Calculated properties

- Os–Hg pair (neutral atoms, isolated), b = 0 trajectory on the lowest electronic state found, as a function of relative translational energy: scalar-relativistic PBE0 (remark: not checked against measurements; lacks spin-orbit coupling, which matters here) minimum internuclear distance at a collision energy of 1 eV 2.257 Å, minimum internuclear distance at a collision energy of 3 eV 2.082 Å, minimum internuclear distance at a collision energy of 10 eV 1.831 Å, minimum internuclear distance at a collision energy of 30 eV 1.570 Å, minimum internuclear distance at a collision energy of 100 eV 1.275 Å
- Fe–Ge pair (neutral atoms, isolated), b = 0 trajectory on the lowest electronic state found, as a function of relative translational energy: scalar-relativistic CCSD(T) (remark: not checked against measurements) minimum internuclear distance at a collision energy of 300 eV 0.773 Å